DFT results

## TiSTe in No. 156
SCAN results
theoretical band gap: 0.00 eV